DFT results

* Ag2SiS3 (P21/c): r2SCAN+rVV10 mass per unit volume 4.49 g/cm³, ΔE vs. competing phases 7 meV atom⁻¹, energy of cohesion 3.85 eV atom⁻¹ [experiment: density = 4.3988 g/cm³ (monoclinic, calculated from X-ray cell)]
* Li2MgVSi5O13 (P-1): r2SCAN mass per unit volume 2.92 g/cm³, energy of cohesion 6.02 eV atom⁻¹
* Ac-In compound Ac3In11 (Immm): r2SCAN+rVV10 mass per unit volume 8.20 g/cm³, ΔE vs. competing phases 8 meV atom⁻¹, energy of cohesion 3.38 eV atom⁻¹, DOS at the Fermi level 0.31 per eV per atom
* NbON (I41md): r2SCAN+rVV10 mass per unit volume 5.20 g/cm³, ΔE vs. competing phases 117 meV atom⁻¹, energy of cohesion 6.74 eV atom⁻¹
* Ba2Lu2O5 (barium lutetium oxide) (Ima2): r2SCAN+rVV10 mass per unit volume 7.35 g/cm³, ΔE vs. competing phases 49 meV atom⁻¹, energy of cohesion 6.48 eV atom⁻¹
* Hg-Cd compound Hg13Cd2 (R-3m): r2SCAN+rVV10 mass per unit volume 12.47 g/cm³, energy of cohesion 0.78 eV atom⁻¹, DOS at the Fermi level 0.34 per eV per atom
* Cu3Ta14S24 (copper tantalum sulfide) (P1): r2SCAN+rVV10 mass per unit volume 7.98 g/cm³, ΔE vs. competing phases -5 meV atom⁻¹, energy of cohesion 6.13 eV atom⁻¹, DOS at the Fermi level 0.23 per eV per atom
* Sc5GaTe4 (Cmcm): r2SCAN+rVV10 mass per unit volume 5.39 g/cm³, ΔE vs. competing phases 94 meV atom⁻¹, energy of cohesion 4.56 eV atom⁻¹, DOS at the Fermi level 0.58 per eV per atom
* RhIn3 (P42/mnm): r2SCAN mass per unit volume 8.37 g/cm³, ΔE vs. competing phases -47 meV atom⁻¹, energy of cohesion 3.55 eV atom⁻¹, DOS at the Fermi level 0.19 per eV per atom
* MgBa2AsP (Cmc21): r2SCAN mass per unit volume 4.25 g/cm³, ΔE vs. competing phases 8 meV atom⁻¹, energy of cohesion 3.64 eV atom⁻¹
* Co2Ge3Se3 (R-3): r2SCAN mass per unit volume 6.67 g/cm³, ΔE vs. competing phases -80 meV atom⁻¹, energy of cohesion 3.90 eV atom⁻¹ [experiment: CoGe1.5Se1.5 (alloy, cubic): density = 6.65 g/cm³ (X-ray density)]
* CuSF (P-1): r2SCAN mass per unit volume 4.49 g/cm³, ΔE vs. competing phases 49 meV atom⁻¹, energy of cohesion 3.52 eV atom⁻¹, DOS at the Fermi level 0.21 per eV per atom
* orthorhombic MgLiN: r2SCAN+rVV10 mass per unit volume 2.44 g/cm³, ΔE vs. competing phases -63 meV atom⁻¹, energy of cohesion 3.55 eV atom⁻¹ [experiment: MgLiN (antifluorite type): density = 2.41 g/cm³]
* CsCl-type SrTe (Pm-3m): r2SCAN+rVV10 mass per unit volume 5.37 g/cm³, ΔE vs. competing phases 250 meV atom⁻¹, energy of cohesion 4.01 eV atom⁻¹ [experiment: SrTe (Fm-3m): cohesive energy = 165 kcal/mol; SrTe (rock-salt, Fm-3m): density = 4.83 g/cm³]
* TlInS2-III (P63/mmc): r2SCAN+rVV10 mass per unit volume 6.71 g/cm³, ΔE vs. competing phases -32 meV atom⁻¹, energy of cohesion 3.49 eV atom⁻¹
* Tl3InO6 (R-3): r2SCAN+rVV10 mass per unit volume 9.54 g/cm³, ΔE vs. competing phases 19 meV atom⁻¹, energy of cohesion 3.74 eV atom⁻¹